Computed values

GaSb [F-43m], recoiling Sb atom, bonded to 4 Ga, 144-atom cell at 0 K, kicked along [-0.2 -1 -0.57], 29° from pointing at a bonded neighbour, on a line that passes 1.3 Å from the Ga atom 2.3 Å ahead, one trajectory after a recoil of 14.3 eV; r2SCAN molecular dynamics; PKA displacement at t = 865.62 fs: 0.30 Å
antimony telluride, struck Te lattice atom, tetradymite structure, site with 3 Sb neighbours, 140 atoms, T = 0 K, r2SCAN+rVV10 lattice, knock-on along [0.68 -1 0.32 0.05] at 28° to the closest bond direction, path passing 1.2 Å from the Te atom 4.1 Å ahead, one run, E_PKA = 18.8 eV; r2SCAN molecular dynamics; PKA displacement at t = 80.44 fs: 2.48 Å; PKA displacement at t = 116.43 fs: 2.73 Å; PKA displacement at t = 180.17 fs: 3.07 Å; PKA displacement at t = 262.5 fs: 3.55 Å; PKA displacement at t = 397.5 fs: 4.37 Å; PKA displacement at t = 592.5 fs: 3.81 Å